Computed values

compound  space group  system  theory  remark  result
single adatom of Rh at a step of type A (square microfacet) on Hf(0001)  -  -  transition-state theory on RPBE with PBEsol's prefactor  the same calculation in r2SCAN+rVV10 missed its lab check on barriers; the slab's magnetism may be an artefact  rate per path of hopping along the step's foot (25 °C) 2.8 s⁻¹; rate per path of hopping along the step's foot (100 °C) 740 s⁻¹; rate per path of hopping along the step's foot (250 °C) 430000 s⁻¹; rate per path of hopping along the step's foot (400 °C) 1.5e+07 s⁻¹
Ti2AlN  P63/mmc, #194  oxygen diffusing interstitially, transition state (highest barrier) for 3D diffusion, O surrounded by 6 Ti, host N off its lattice positions  r²SCAN  -  Bader charge of O -1.47 e; Bader volume of O 9.7 Å³
H:Si(100)-2×1 with both atoms of every dimer singly terminated  -  reaction Si-H* + AlEt3 → Si-Et* + AlHEt2 (ligand's swap with surface hydrogen), cell area 1.18 nm²  transition-state theory on rev-vdW-DF2//r2SCAN+rVV10  not checked against measurements  log10 of the rate constant of crossing the barrier in s⁻¹ (from the adsorbed state, 100 °C) -0.7; log10 of the rate constant of crossing the barrier in s⁻¹ (from the adsorbed state, 200 °C) 1.8; log10 of the rate constant of crossing the barrier in s⁻¹ (from the adsorbed state, 300 °C) 3.5; log10 of the rate constant of crossing the barrier in s⁻¹ (from the adsorbed state, 400 °C) 4.6
Ge–Si bond oxidation by aqueous H2O2/HCl in the Ge(SiH3)2(OH)-SiH3 cluster model of SiGe  -  extra explicit H2O: 3, etchant: 1 M and preassociated, oxidation: multistep  ωB97M-V/SMD//B3LYP-D4  this method missed its lab check  electronic energy of the reactant complex relative to the separated reactants -47.6 kJ/mol; electronic energy of the first transition state relative to the separated reactants (Si-O forms and H transfer) 10.2 kJ/mol; electronic energy of the first intermediate relative to the separated reactants (with the bond whole) 2.3 kJ/mol; electronic energy of the second transition state relative to the separated reactants (Ge-Si breaks) 25.2 kJ/mol; electronic energy of the second intermediate relative to the separated reactants (with the bond broken and nothing in its place) -16.3 kJ/mol; electronic energy of the third transition state relative to the separated reactants (Ge-O forms, O-O breaks and 2 H transfers) 24.2 kJ/mol
amorphous silicon nitride with excess silicon and 13 at.% incorporated H (SiN:H, simulated as Si52N56H16)  -  reaction Si-Si + NH3 → Si-NH2 + H-Si of one molecule with one Si-Si bond, one 2.37 Å bond picked to give a low product, attacked Si with 3 N + 1 Si and leaving Si with 3 N + 1 Si at 98°/98°/117° to the bond  rev-vdW-DF2 on r2SCAN+rVV10 geometries  barely checked against measurements; the glass is a bond-switching model; other bonds change too; probably about 0.2 eV too low, to judge by coupled cluster on molecules  transition-state energy (relative to the free gas and the empty glass) 3.07 eV
bare Ni(111)  -  ordered monolayer of the thiol C11H24S (R-SH → RS* + ½ H2, R = undecyl), 5.5 molecules per nm², 2 per cell  r2SCAN+rVV10 on rev-vdW-DF2 geometries  not checked against measurements; uncertain by about 0.2 μB  change in the ferromagnetic slab's spin moment on coating -0.3 μB per molecule
amorphous Si28B6P4O75 (BPSG, 3 B : 2 P : 14 Si)  -  reaction Si-O + HCl → Si-Cl + H-O of one molecule with one Si-O bond, representative scissile bond of 1.61 Å, attacked Si center 4-fold coordinated by O, departing O 2-fold by Si with a bond angle of 147°  r2SCAN+rVV10  the glass is a bond-switching model  zero-point correction to the energy of the molecule beside the bond before it reacts (relative to the free gas and the empty glass) 0.06 eV; zero-point correction to the reaction energy (from the free gas and the empty glass) 0.14 eV
unsupported (110) nanosheet of 10 cation layers taken from cubic rock-salt GaN (Fm-3m)  -  (2×2) surface cell of 50 Å², 3 H2O adsorbed per side  LDA on r2SCAN+rVV10 geometries  not checked against measurements; the film's outer layers changed phase  excess energy per surface area (mean of both faces, relative to the crystal and free H2O at 0 K) -1.609 J/m²; energy relative to the bulk wurtzite (P63mc) phase and free H2O at 0 K 619.8 meV per cation